DFT results

Al2GaInP4 (R3m, no. 160) by GFN1-xTB (tight binding) (remark: doubtful: the cell and its end members may not have kept one structure) → mixing energy relative to InAlP2 and GaAlP2 in the R3m structure -36.95 meV/atom